compound; space group; system; functional; remark; result
Nb2C; P-3m1; uniaxially strained by -1.2% along [0001]; GGA-PBEsol; -; "DOS within ~0.2 eV of E_F 0.517 states/eV per atom; Fermi-surface average of v_F 3.041 10⁵ m/s; strain energy 2.514 meV/atom; stress along the uniaxial loading direction (positive for tension) -4.443 GPa"
RhIrHfSc; F-43m; -; MACE-MPA-0 (machine-learned potential); -; formation enthalpy -1.0 eV/atom
Tl2TeCl2Br4; I4/m; -; HSE; -; formation enthalpy -0.7 eV/atom
CuLaSeTe; R-3m; -; GGA-PBEsol; -; formation enthalpy -1.1 eV/atom
BiCuBa; P-6m2; -; vdW-DF2; without LO-TO splitting; highest phonon wavenumber at q = 0 (without LO–TO splitting) 117 cm-1
HfSrF6; R-3m; -; GGA-PBEsol; -; electron band mass 0.64 m_e
AlInSb2; P3m1; -; r²SCAN; -; volume 32 A^3/atom
InBiSe3; R3m; -; PET-OMAD-S+D3(BJ) (machine-learned potential); without LO-TO splitting; highest phonon wavenumber at q = 0 (without LO–TO splitting) 192 cm-1
Al2CS; I-42d; -; r2SCAN+D3(BJ); -; computed smallest direct gap 2.078 eV
TaZr3C2N2; R-3m; -; PET-OMat-S (machine-learned potential); -; "elastic stiffness constant C44 175.0 GPa; Hill-averaged Poisson ratio 0.241; polycrystalline longitudinal elastic wave velocity v_l 7.229 km s⁻¹; transverse sound velocity v_t of the polycrystalline aggregate 4.220 km s⁻¹; elastic Debye temperature θ_D 606.9 K"
Y2Mn2CoRuGe4; C222; -; optB88-vdW; doubtful: it includes the strain energy of another functional's geometry; formation enthalpy -0.6 eV/atom
HfCuNi; I4mm; -; optPBE-vdW; -; formation enthalpy -0.4 eV/atom